First-principles data

CsCl-type LiAg (Pm-3m), compare: structure; RPBE against the same structure; energy in RPBE above the lower structure in its try's report -1 meV per atom
CsCl-type AuLu, compare: structure; RPBE against the same structure; energy in RPBE above the lower structure in its try's report 5 meV per atom
tetragonal intermetallic RhSn2 (#140), compare: structure; RPBE against the same structure; energy in RPBE above the lower structure in its try's report 20 meV per atom
hexagonal titanium sulfide TiS (#194), compare: structure; RPBE against the same structure; energy in RPBE above the lower structure in its try's report 50 meV per atom
rhombohedral RhO2H (#160), compare: structure; RPBE against the same structure; energy in RPBE above the lower structure in its try's report 8 meV per atom
tetragonal thorium nickel silicide ThNi2Si2 (#139), compare: structure; RPBE against the same structure; energy in RPBE above the lower structure in its try's report 10 meV per atom
hexagonal intermetallic CaMg2Bi2 (#194), compare: structure; RPBE against the same structure; energy in RPBE above the lower structure in its try's report 42 meV per atom
KTl2 (Fd-3m), compare: structure; RPBE against the same structure; energy in RPBE above the lower structure in its try's report 31 meV per atom